DFT results

- Ag2SnTeS2 (space group Imm2): Boltzmann equation in r²SCAN mode-averaged phonon linewidth normalized by frequency at room temperature with the r2SCAN meta-GGA 9.6 %
- Rb₂BaO₂ (space group No. 14): Boltzmann equation in r²SCAN mode-averaged phonon linewidth normalized by frequency at room temperature with the r2SCAN meta-GGA 10.0 %